Calculated properties

- Li2SeO4·H2O (P21): r2SCAN highest longitudinal piezoelectric charge constant 16.0 pC/N, piezoelectric coefficient e33 along the direction of its maximum 0.77 C/m², largest transverse piezoelectric stress coefficient e31,f of a film clamped in plane 0.45 C/m², highest longitudinal piezoelectric g constant 234.0 mV m/N, maximum energy harvesting figure of merit e31,f²/ε 4.4 GPa, maximum shear-mode piezoelectric charge coefficient 15.6 pC/N